| crystal | system | functional | remark | adsorption energy for molecular (undissociated) adsorption, negative if favourable [eV] |
|---|---|---|---|---|
| a-SiO₂ with a surface OH coverage of 4.1 per nm² | MoCl5 adsorbed on a full inhibitor layer of (dimethylamino)dimethyl(3,3,3-trifluoropropyl)silane (bound by SiMe2(C2H4CF3)(NMe2) + H* → SiC5H10F3* + C2H7N; 2.1 per nm²), 1.45 nm² cell | HSE06-D3(BJ)//r2SCAN+rVV10 | not checked against measurements; one patch of a glass that a learned potential made; the slab has a lower form | -0.69 |
| amorphous Al2O3 with 7.2 OH per nm² | bis(acetylacetonato)dioxomolybdenum adsorbed, 2.22 nm² cell | r2SCAN+rVV10 | not checked against measurements; includes a surface proton's move; one patch of a glass that a learned potential made; the slab has a lower form | -2.11 |
| clean tungsten (110) surface | bis(cyclopentadienyl)dihydridomolybdenum adsorbed on a full inhibitor layer of butanethiol (bound by BuSH → C4H9S* + ½ H2; 6.1 per nm²), 1.48 nm² cell | optB88-vdW//r2SCAN+rVV10 | not checked against measurements | -0.50 |
| clean cobalt (0001) surface | (1,3-cyclohexadiene)(p-cymene)ruthenium adsorbed, 1.47 nm² cell | r2SCAN+rVV10 | a lower, reacted state exists | -1.50 |
| bare TiN(100) slab | tris(cyclopentadienyl)lanthanum adsorbed on a full inhibitor layer of aniline (bound by aniline → C6H6N* + ½ H2; 4.5 per nm²), 1.78 nm² cell | r2SCAN+rVV10 | not checked against measurements; its electronic state is in doubt | -0.82 |
| clean ruthenium (0001) surface | (cyclopentadienyl)tris(dimethylamido)hafnium adsorbed on a full inhibitor layer of 1-octanethiol (bound by OctSH → C8H17S* + ½ H2; 5.7 per nm²), less one molecule per cell,, 1.57 nm² cell | optB88-vdW//r2SCAN+rVV10 | not checked against measurements; the reference layer relaxed to a lower form | -0.81 |
| a-HfO₂ with a surface OH coverage of 6.7 per nm² | (dimethylamino)dimethyl(3,3,3-trifluoropropyl)silane adsorbed, 1.19 nm² cell | optB88-vdW//r2SCAN+rVV10 | not checked against measurements; one patch of a glass that a learned potential made | -1.43 |
| non-crystalline RuO₂ skin on Ru(0001) carrying 3.8 OH groups per nm² (native oxide of ruthenium, modelled) | H2O adsorbed on a full inhibitor layer of (dimethylamino)trimethylsilane (bound by SiMe3(NMe2) + H* → SiC3H9* + C2H7N; 2.5 per nm²), 1.57 nm² cell | r2SCAN+rVV10 | this method missed its lab check on layers' densities and losses; one patch of a glass that a learned potential made | -0.95 |
| bare Cu(111) | dimethylbis(methylcyclopentadienyl)hafnium adsorbed on a full inhibitor layer of butanethiol (bound by BuSH → C4H9S* + ½ H2; 6.1 per nm²), less one molecule per cell,, 1.48 nm² cell | r2SCAN+rVV10 | not checked against measurements | -0.67 |
| Si(100)-(2×1), with one NH2 and one H on each dimer, and every NH2 on the same side of the row | tricarbonyl(trimethylenemethane)ruthenium adsorbed on a full inhibitor layer of butanethiol (bound by BuSH + NH2* → C4H9S* + NH3; 3.4 per nm²), less one molecule per cell,, 1.18 nm² cell | rev-vdW-DF2//r2SCAN+rVV10 | not checked against measurements | -0.55 |
| bare TaN(100) (cubic, distorted) | Mo(C6H6)2 adsorbed, 1.54 nm² cell | rev-vdW-DF2//r2SCAN+rVV10 | not checked against measurements; a lower, reacted state exists; a structure isn't fully relaxed; its electronic state is in doubt; the ideal slab's distortion is peculiar to this cell | -0.85 |
| a-Si₃N₄ slab terminated by NH₂ (4.3 nm⁻²) and NH (4.3 nm⁻²) | tetrakis(dimethylamido)hafnium adsorbed on a full inhibitor layer of phenol (bound by phenol → C6H5O* + H*; 1.7 per nm²), 1.16 nm² cell | ωB97M-V//r2SCAN+rVV10 | not checked against measurements; one patch of a glass that a learned potential made; the slab has a lower form | -1.24 |
| hydroxylated rutile SnO2(110), with 4.7 terminal OH and 4.7 bridging OH per nm² | MoCl5 adsorbed, 1.29 nm² cell | optB88-vdW//r2SCAN+rVV10 | not checked against measurements; includes a surface proton's move; sensitive to the slab's thickness | -1.91 |
| a-WO₃ with 4.1 OH/nm² (W native oxide model) | tetrakis(dimethylamido)hafnium adsorbed on a full inhibitor layer of 3-hexyne (bound by hexyne + H* → C6H11*; 2.7 per nm²), less one molecule per cell,, 1.46 nm² cell | HSE06-D3(BJ)//r2SCAN+rVV10 | not checked against measurements; one patch of a glass that a learned potential made | -1.06 |
| amorphous Ta2O5 with 4.7 OH per nm², carrying the product of O-H* + Ru(EtCp)(NC4H4) → O-Ru(EtCp)* + pyrrole | H2 adsorbed, 1.27 nm² cell | ωB97M-V//r2SCAN+rVV10 | not checked against measurements; one patch of a glass that a learned potential made; the slab has a lower form | -0.45 |
| OH-terminated a-MoO₃ (4.1 OH/nm²) as a model for molybdenum native oxide | MoCl5 adsorbed on a full inhibitor layer of acetic acid (bound by AcOH + OH* → C2H3O2* + H2O; 4.1 per nm²), less one molecule per cell,, 1.46 nm² cell | r2SCAN+rVV10 | not checked against measurements; a structure isn't fully relaxed; one patch of a glass that a learned potential made; the reference layer relaxed to a lower form | -0.98 |